[HSE06 hybrid DFT] Si₃N₄ on polar-face Al₀.₂₅Ga₀.₇₅N, Si atom (bonded to 4 N at 1.71 to 1.87 Å; 1.9 Å from the defect's centre; 1.2 Å into the amorphous Si3N4 from the interface at the N face (000-1) of Al0.25Ga0.75N) at an N dangling bond (backed by two Ga and one Al) (charge -1; 0.7 Å into the Al0.25Ga0.75N from the interface at the N face (000-1) of Al0.25Ga0.75N) in a stack (remark: one small model of the interface; the defect has rebonded away from its first site): IAO-derived net atomic charge q(Si) in the ground state = 1.44 e
[HSE06 hybrid DFT] SiO2 on the polar faces of 4H-SiC, Si atom (bonded to 3 C at 1.77 to 1.80 Å; 2.9 Å from the defect's centre; 1.3 Å into the 4H-SiC from the interface at the Si face (0001) of 4H-SiC) at interstitial H (charge +1; 1.1 Å into the amorphous SiO2 from the interface at the Si face (0001) of 4H-SiC) in a stack (remark: one small model of the interface): IAO-derived net atomic charge q(Si) in the ground state = 1.19 e
[HSE06 hybrid DFT] SiO₂/Si(001), Si atom (bonded to 1 O at 1.60 Å and 2 Si at 2.28 Å; 0.0 Å from the defect's centre; 1.7 Å into the Si from the interface) at a Si dangling bond (backed by two Si and one O) (charge +1; 1.7 Å into the Si from the interface) in a stack (remark: one small model of the interface): IAO-derived net atomic charge q(Si) in the ground state = 0.84 e
[HSE06 hybrid DFT] HfO₂/SiO₂/Si₀.₇₅Ge₀.₂₅(001) (channel strained to Si), Si atom (bonded to 1 H at 1.49 Å, 2 O at 1.63 Å and 1 Ge at 2.46 Å; bonded to the added H; 0.5 Å into the amorphous SiO2 from the Si0.75Ge0.25/SiO2 interface at the channel's upper face) at interstitial H (charge 0; spin moment 1 μB; 1.4 Å into the amorphous SiO2 from the Si0.75Ge0.25/SiO2 interface at the channel's upper face) in a stack (remark: one small model of the interface; the alloy is an ordered stand-in): IAO-derived net atomic charge q(Si) in the ground state = 1.17 e